Simulation summary

crystal; symmetry; functional; tuned fraction of short-range exact exchange [%]; ⟨r²⟩ − ⟨r⟩² of the Wannier function used for tuning [Å²]
ZnC3O3N5H5; Cc; an optimally tuned hybrid (PBE-based); 31.1; 3.67
orthorhombic SnZnN2; Pna2_1; an optimally tuned hybrid (PBE-based); 19.2; 1.58
SnAl2ZnP4; I-42m; an optimally tuned hybrid (PBE-based); 24.4; 2.94
orthorhombic ScLaO3; Pnma; an optimally tuned hybrid (PBE-based); 24.4; 1.44
AlCdHgAgS4; I-4; an optimally tuned hybrid (PBE-based); 29.3; 3.37
Zr3GeO8; I-42m; an optimally tuned hybrid (PBE-based); 24.3; 1.18
Ba2Sc2O5; Pbam; an optimally tuned hybrid (PBE-based); 24.8; 1.54
ordered Ba2GeTe2.5Se1.5; P1; an optimally tuned hybrid (PBE-based); 32.7; 3.23
ordered AlSb0.5P0.5; I-42d; an optimally tuned hybrid (PBE-based); 29.0; 3.87
AlCdAgTe3; Cm; an optimally tuned hybrid (PBE-based); 33.4; 3.16
HgCd2SeS2; Cmc21; an optimally tuned hybrid (PBE-based); 30.5; 3.10
CuInTe2; I-42d; an optimally tuned hybrid (PBE-based); 28.9; 7.91